Calculated properties

[PBEsol on HSE06 geometries] wurtzite gallium(III) nitride in P6_3mc, nearest-neighbor Fe(Ga)–H(i) pair, charge +1, spin 5/2, about C3v symmetry, nucleus: Ga with 4 N at 1.94 to 1.95 Å, 3.32 Å from the atom with the most spin, mean of 6 alike (remark: the isotropic part lacks core polarization): ⁶⁹Ga isotropic hyperfine coupling = 13.2 MHz, axial hyperfine coupling constant b of ⁶⁹Ga (with A∥ = a + 2b) = 1.57 MHz